First-principles data

Within BEEF-vdW, RhNbO4 (P2/c) is found to have an electron effective mass of 0.76 m_e.
tetragonal Ag2AuVSe4 (P-42m, No. 111) was studied in AM05+U, where its electron effective mass equals 1.72 m_e.
Within GGA-PBEsol, tetragonal ordered In0.2Al0.8N (I-4, No. 82) is found to have an electron effective mass of 0.26 m_e.
Within GGA-PBEsol, Sn6B3O9Br2Cl (R3) (remark: doubtful) is found to have an electron effective mass of 1.01 m_e.
An ultrathin sheet of monoclinic AlPS4 (C2/m, No. 12) (1 layer) was studied in HLE16, where its electron effective mass equals 0.55 m_e.
Within r2SCAN+rVV10, InAl2AsSb2 (Imm2) (remark: doubtful) is found to have an electron effective mass of 0.09 m_e.
Within r²SCAN, monoclinic Sr2Sn3O8 (C2/m, No. 12) is found to have an electron effective mass of 0.36 m_e.
Within r2SCAN+rVV10, an ultrathin sheet of monoclinic CrGaSe3 (P2_1/m, No. 11) (2 layers) (remark: doubtful) is found to have an electron effective mass of 1.14 m_e.
tetragonal Mg2SnSiP4 (I-4, No. 82) was studied in GGA-PBEsol (remark: doubtful), where its electron effective mass equals 0.60 m_e.
Within HISS, monoclinic ZnBi2F8 (C2/m, No. 12) is found to have an electron effective mass of 1.09 m_e.
Within r2SCAN+rVV10, orthorhombic In2SnO5 (Cmcm, No. 63) is found to have an electron effective mass of 0.23 m_e.
Within MVS, Mg3BN3 (P63/m) is found to have an electron effective mass of 0.34 m_e.
K5AuI4 (I4/mmm) was studied in GGA-PBEsol, where its electron effective mass equals 0.64 m_e.
Ba4N2BrI (C2/m) was studied in HSE (remark: doubtful), where its electron effective mass equals 0.55 m_e.
rhombohedral Hg4SrZn3O8 (R-3m, No. 166) was studied in r2SCAN+D3(BJ), where its electron effective mass equals 0.39 m_e.
orthorhombic ordered Mg0.5Zn0.5Se (Pmn2_1, No. 31) was studied in HLE17, where its electron effective mass equals 0.21 m_e.
Within r2SCAN-L, trigonal MgCd3SeTe3 (P3m1, No. 156) is found to have an electron effective mass of 0.13 m_e.
hexagonal NaSrBi (P-62m, No. 189) was studied in GGA-PBEsol (remark: doubtful: the gap is so narrow that the bands may be inverted), where its electron effective mass equals 0.04 m_e.
Within v2-sregTM, monoclinic Sr4P2ClBr (P2/m, No. 10) (remark: doubtful) is found to have an electron effective mass of 0.47 m_e.
Within r²SCAN, KBiSeTe (R3m) is found to have an electron effective mass of 0.18 m_e.
orthorhombic Pb4SnTe5 (Immm, No. 71) was studied in r²SCAN (remark: doubtful), where its electron effective mass equals 0.14 m_e.
Cd5HgTe6 (P31m) was studied in r²SCAN, where its electron effective mass equals 0.07 m_e.
Within HSE12, K3F2Br (Immm) is found to have an electron effective mass of 0.47 m_e.
monoclinic Mg3Se2Te (Cc, No. 9) was studied in r²SCAN, where its electron effective mass equals 0.21 m_e.
Within HSE, Zn12SbAs7O24 (P1) is found to have an electron effective mass of 2.89 m_e.
An ultrathin sheet of monoclinic ordered WS1.5Se0.5 (Cm, No. 8) (1 layer) was studied in r2SCAN+rVV10, where its electron effective mass equals 0.36 m_e.
orthorhombic CaZnSO (Pmm2, No. 25) was studied in optB88-vdW+U, where its electron effective mass equals 0.36 m_e.
Cs3Rb2AuBiSb (R3m) was studied in BEEF-vdW, where its electron effective mass equals 0.16 m_e.
A sheet of BSe (R3m) (4 layers) was studied in rVV10, where its electron effective mass equals 0.32 m_e.
orthorhombic K2Pd3Te4 (Fmmm, No. 69) was studied in r2SCAN+SOC, where its electron effective mass equals 0.44 m_e.
orthorhombic NaAcPb2Se2S2 (Imm2, No. 44) was studied in r²SCAN, where its electron effective mass equals 0.30 m_e.
trigonal Sc2Zn2O5 (P-3m1, No. 164) was studied in optPBE-vdW, where its electron effective mass equals 0.48 m_e.